First-principles data

* AlSc₅N₆ [P31m]: vdW-DF-cx (remark: doubtful: it includes the strain energy of another functional's geometry) formation energy from the elements -2.1 eV atom⁻¹
* AlGaN₂ [P3m1], ordering with P3m1 symmetry, 38% of pairs unlike: RPBE+D3 (remark: doubtful: it includes the strain energy of another functional's geometry) formation energy from the elements -0.8 eV atom⁻¹
* HfSSe [P3m1]: LDA (remark: doubtful: it includes the strain energy of another functional's geometry) formation energy from the elements -1.5 eV atom⁻¹
* Al₂Ga₂P₃As [R3m]: SCAN (remark: doubtful: it includes the strain energy of another functional's geometry) formation energy from the elements -0.6 eV atom⁻¹
* BaSrZrPbO6 [Pmmm]: LDA formation energy from the elements -2.9 eV atom⁻¹
* In₆P₃As₂Sb [P4̄m2]: PW91 (remark: doubtful: it includes the strain energy of another functional's geometry) formation energy from the elements -0.2 eV atom⁻¹
* TaCrO₄ [Pmn2₁]: r²SCAN (remark: doubtful: it includes the strain energy of another functional's geometry) formation energy from the elements -2.6 eV atom⁻¹
* C7Si5 [Cm]: SevenNet-0 (machine-learned potential) formation energy from the elements 0.5 eV atom⁻¹
* BaPbTi2O6 [P4/mmm]: MACE-MPA-0+D3(BJ) (machine-learned potential) formation energy from the elements -2.9 eV atom⁻¹
* CoPO₄ [P3₁21]: LDA (remark: doubtful: it includes the strain energy of another functional's geometry) formation energy from the elements -1.8 eV atom⁻¹
* La2RuBiO6 [Fm-3m]: LDA formation energy from the elements -2.2 eV atom⁻¹
* HgPtSe₂ [C2/m]: PET-MAD-S 1.6 (machine-learned potential) (remark: doubtful: it relaxed to a cell whose proportions differ from the given one's by over 8%) formation energy from the elements -0.3 eV atom⁻¹
* TaMoAs2Cl2 [P-6m2]: PET-OMAD-S (machine-learned potential) (remark: doubtful: it includes the strain energy of another functional's geometry) formation energy from the elements -0.5 eV atom⁻¹
* Mn₃LuLiO₈ [P3m1]: PBE+U formation energy from the elements -2.3 eV atom⁻¹
* Si₄C₃Ge [P3m1]: PET-OMAD-S (machine-learned potential) (remark: doubtful: it includes the strain energy of another functional's geometry) formation energy from the elements 0.0 eV atom⁻¹
* GeHfO₄ [Cmmm]: SevenNet-l3i5+D3(BJ) (machine-learned potential) formation energy from the elements -2.6 eV atom⁻¹
* Th₂SbPTe₂ [P4̄m2]: PBEsol+SOC (remark: doubtful: it includes the strain energy of another functional's geometry) formation energy from the elements -1.1 eV atom⁻¹
* MoWB₄ [P3̄m1], ordering with P3̄m1 symmetry, 0% of pairs unlike: GGA-PBEsol formation energy from the elements -0.4 eV atom⁻¹
* TiSiC2 [P63mc]: GGA-PBE formation energy from the elements -0.1 eV atom⁻¹
* periclase (MgO): LDA (remark: doubtful: it includes the strain energy of another functional's geometry) formation energy from the elements -3.1 eV atom⁻¹ [expt.: formation enthalpy -601.7 kJ/mol (298 K, coarse-crystalline)]
* CuSnO₂ [P4mm]: r2SCAN+D3(BJ) formation energy from the elements -0.9 eV atom⁻¹
* Ge₄Sb₃Br₃ [P2₁/m]: r²SCAN (remark: doubtful: it includes the strain energy of another functional's geometry) formation energy from the elements -0.1 eV atom⁻¹
* CsCl-type PdZn: GGA-PBE formation energy from the elements -0.5 eV atom⁻¹
* Zn₃PbMgS₅ [R3m]: PET-MAD-S 1.6 (machine-learned potential) formation energy from the elements -1.0 eV atom⁻¹